Crystal, Symmetry, Case, Functional, Result
AuBa₂Cu₃Sb₄, P4̄m2, "(001) face, Ba termination above Sb and, on the other side, Cu termination above 2 Sb", r²SCAN, averaged surface energy E_surf 0.69 J/m^2; mean direction-averaged surface stress (tensile positive) 0.2 N/m
B₃Co₇Dy₂, P6/mmm, "(0001) face, DyCo₂ termination above 3 Co and, on the other side, 3 Co termination above Dy", r²SCAN, averaged surface energy E_surf 2.15 J/m^2; mean direction-averaged surface stress (tensile positive) 0.2 N/m
GeNZr₃, Cmcm, "(001) face, ZrGe termination above Zr and, on the other side, Zr termination above N", r²SCAN, averaged surface energy E_surf 2.18 J/m^2; mean direction-averaged surface stress (tensile positive) 2.7 N/m
B2 HgLi, -, "(100) face, Hg termination above Li and, on the other side, Li termination above Hg", r²SCAN, averaged surface energy E_surf 0.64 J/m^2; mean direction-averaged surface stress (tensile positive) 0.4 N/m
CuIn₃La₃Pd₂, P6̄2m, "(112̄1) face, half a plane of CuIn termination above 2 Pd and, on the other side, half a plane of CuIn termination above La", r²SCAN, averaged surface energy E_surf 1.02 J/m^2; mean direction-averaged surface stress (tensile positive) 0.9 N/m
MoSn₂, P6₂22, "(0001) face, Sn termination above 2 Mo and, on the other side, 2 Sn termination above Sn", r²SCAN, averaged surface energy E_surf 1.16 J/m^2; mean direction-averaged surface stress (tensile positive) 1.1 N/m
Sc3IrGa3Ge2, P-62m, "(0001) surface, ending in Sc3Ir over Ga3Ge2 and, on the other side, ending in Ga3Ge2 over Sc3Ir", r²SCAN, averaged surface energy E_surf 2.01 J/m^2; mean direction-averaged surface stress (tensile positive) 1.7 N/m
C₅N₃Zr₈, R3̄m, "(101̄1) face, half a plane of Zr termination above C₃N and, on the other side, half a plane of Zr termination above C₂N₂", r²SCAN, averaged surface energy E_surf 3.39 J/m^2; mean direction-averaged surface stress (tensile positive) 0.0 N/m
Ba3MoO6, C2/m, "(100) surface, ending in 2 O over BaMo and, on the other side, ending in O over Ba", r²SCAN, averaged surface energy E_surf 0.58 J/m^2; mean direction-averaged surface stress (tensile positive) 0.5 N/m
As₄Cu₂ScY, P4mm, "(100) face, ScCuAs₂ termination above YCuAs₂ and, on the other side, YCuAs₂ termination above ScCuAs₂", r²SCAN, averaged surface energy E_surf 1.22 J/m^2; mean direction-averaged surface stress (tensile positive) 0.8 N/m
Ho₅Mg₂₄, I4̄3m, "(211) face, 2 Mg termination above Ho₂Mg₂ and, on the other side, Ho termination above 2 Mg", r²SCAN, averaged surface energy E_surf 0.95 J/m^2; mean direction-averaged surface stress (tensile positive) 0.4 N/m
CaNi₂O₅, Pmmn, "(011) face, O termination above O (out of NiO) and Ca and, on the other side, O termination above Ni (out of NiO), O and NiO", r²SCAN, averaged surface energy E_surf 0.78 J/m^2; energy of the lowest unoccupied surface state below the CBM 0.14 eV; mean direction-averaged surface stress (tensile positive) -0.2 N/m
Cu₂HgSSe₃Sn, Cm, "(001) face, half a plane of Cu termination above SeS and, on the other side, half a plane of Cu termination above 2 Se", r²SCAN, averaged surface energy E_surf 0.29 J/m^2; mean direction-averaged surface stress (tensile positive) 0.0 N/m
HfNi₄Sb₄Ti₂, I4̄2m, "(101) face, half a plane of Sb termination above Ni", r²SCAN, averaged surface energy E_surf 1.59 J/m^2; offset of occupied surface levels above the VB edge 0.30 eV; energy of the lowest unoccupied surface state below the CBM 0.37 eV; mean direction-averaged surface stress (tensile positive) 1.2 N/m
IrMnSi, Pnma, "(001) face, Mn termination above Si", r²SCAN, averaged surface energy E_surf 2.04 J/m^2; mean direction-averaged surface stress (tensile positive) 0.4 N/m
Ba₃IrO₉Ru₂, R3̄m, "(0001) face, 3 O termination above Ba and, on the other side, Ru termination above BaO₃", r²SCAN, averaged surface energy E_surf 1.28 J/m^2; mean direction-averaged surface stress (tensile positive) -1.5 N/m